DFT-r2SCAN run on trigonal Sc2TeO6 (03-32) in P321 (remark: about 0.4 eV more on a face of like energy) finished: CBM depth below vacuum (semi-local functional) = 3.75 eV, semi-local DFT ionization potential (IP) = 7.55 eV
DFT-PBEsol run on Nb5Si3 in I4/mcm, (100) surface finished: surface energy σ = 2.81 J/m2
r2SCAN+rVV10 run on LaZrTa3O11 in C2 finished: formation enthalpy = -3.43 eV/atom
DFT-HSE06 run on Tb3GaS2 in C2/m (remark: 4f levels left out) finished: calculated band-gap energy = 0.00 eV
DFT-HSE06 run on orthorhombic BaZnOTe in Cmcm finished: calculated band-gap energy = 2.49 eV
r2SCAN+rVV10 run on Sc2Te in C2/m, (101) surface finished: surface energy σ = 0.97 J/m2
a hydrogen-like model (on r2SCAN's band mass) run on rhombohedral HgCdSeS in R3m, H in an interstitial position (H_i) (remark: a hydrogen-like estimate) finished: EC − ED (HSE06) = 0.00 eV, deepest defect transition level measured from the nearer of the VBM and CBM (HSE06) = 0.00 eV
DFT-r2SCAN run on FeRh6In3 in P21/m finished: modulus of rigidity (G) = 53 GPa, Young's modulus = 146 GPa